Computed values

La₄Rh₃ in I4̄3d, after r2SCAN structural relaxation by r2SCAN + Boltzmann transport with a constant relaxation time (remark: this method missed its lab check on Hall coefficients for a constant mean free path) → normal Hall coefficient at 295 K (low field, negative for n-type conduction) -1.19 ×10⁻¹⁰ m³/C
α-ThSi2-type LaSi₂ in I4₁/amd, after r2SCAN structural relaxation by HSE06 + Boltzmann transport with a constant relaxation time (remark: the same calculation in r2SCAN missed its lab check on Hall coefficients for a constant mean free path) → ordinary Hall coefficient for B ∥ a and ω_cτ ≪ 1 at 295 K (R_H < 0 for electrons) -2.04 ×10⁻¹⁰ m³/C, R_H (ordinary, B → 0, B ∥ c, T = 295 K, negative if electron-like) 1.17 ×10⁻¹⁰ m³/C, 295 K ordinary Hall coeff. (low field, avg. over directions, − for electrons, + for holes) -0.973 ×10⁻¹⁰ m³/C
Zr₃Cu₄Si₆ in I4/mmm, after r2SCAN structural relaxation by r2SCAN + SOC + Boltzmann transport with a constant relaxation time (remark: the same calculation in r2SCAN missed its lab check on Hall coefficients for a constant mean free path; so anisotropic that a polycrystal's value can lie far from the mean) → ordinary Hall coefficient for B ∥ a and ω_cτ ≪ 1 at 295 K (R_H < 0 for electrons) 4.96 ×10⁻¹⁰ m³/C, R_H (ordinary, B → 0, B ∥ c, T = 295 K, negative if electron-like) 1.93 ×10⁻¹⁰ m³/C, 295 K ordinary Hall coeff. (low field, avg. over directions, − for electrons, + for holes) 3.95 ×10⁻¹⁰ m³/C
SrPdIn₄ in Cmcm, crystal structure from r2SCAN, cell edges a, c, b in order of increasing length by LAK + Boltzmann transport with a constant mean free path (remark: the same calculation in r2SCAN missed its lab check; a component's sign depends on the scattering that is assumed) → ordinary Hall coefficient for B ∥ a and ω_cτ ≪ 1 at 295 K (R_H < 0 for electrons) 1.25 ×10⁻¹⁰ m³/C, 295 K ordinary Hall coeff. (low field, B along b, − for electrons, + for holes) 1.07 ×10⁻¹⁰ m³/C, R_H (ordinary, B → 0, B ∥ c, T = 295 K, negative if electron-like) 1.76 ×10⁻¹⁰ m³/C, 295 K ordinary Hall coeff. (low field, avg. over directions, − for electrons, + for holes) 1.36 ×10⁻¹⁰ m³/C
SrPd₂As₂ in I4/mmm, after r2SCAN structural relaxation by r2SCAN + SOC + Boltzmann transport with a constant mean free path (remark: the same calculation in r2SCAN missed its lab check; a component's sign depends on the scattering that is assumed) → ordinary Hall coefficient for B ∥ a and ω_cτ ≪ 1 at 295 K (R_H < 0 for electrons) -0.064 ×10⁻¹⁰ m³/C, R_H (ordinary, B → 0, B ∥ c, T = 295 K, negative if electron-like) -0.845 ×10⁻¹⁰ m³/C, 295 K ordinary Hall coeff. (low field, avg. over directions, − for electrons, + for holes) -0.324 ×10⁻¹⁰ m³/C
Heusler Ni₂TaAl, after r2SCAN structural relaxation by r2SCAN + Boltzmann transport with a constant relaxation time (remark: this method missed its lab check on Hall coefficients for a constant mean free path; the lattice has imaginary phonons at 295 K in one or more functionals) → normal Hall coefficient at 295 K (low field, negative for n-type conduction) 1.35 ×10⁻¹⁰ m³/C
B2 ZrRu in Pm3̄m, after r2SCAN structural relaxation by r2SCAN + SOC + Boltzmann transport with a constant mean free path (remark: the same calculation in r2SCAN missed its lab check) → normal Hall coefficient at 295 K (low field, negative for n-type conduction) 2.66 ×10⁻¹⁰ m³/C
LuNiGa in Pnma, r2SCAN-relaxed structure, b < a < c by HSE06 + Boltzmann transport with a constant relaxation time (remark: the same calculation in r2SCAN missed its lab check on Hall coefficients for a constant mean free path; so anisotropic that a polycrystal's value can lie far from the mean) → ordinary Hall coefficient for B ∥ a and ω_cτ ≪ 1 at 295 K (R_H < 0 for electrons) -0.011 ×10⁻¹⁰ m³/C, 295 K ordinary Hall coeff. (low field, B along b, − for electrons, + for holes) -4.61 ×10⁻¹⁰ m³/C, R_H (ordinary, B → 0, B ∥ c, T = 295 K, negative if electron-like) -0.284 ×10⁻¹⁰ m³/C, 295 K ordinary Hall coeff. (low field, avg. over directions, − for electrons, + for holes) -1.64 ×10⁻¹⁰ m³/C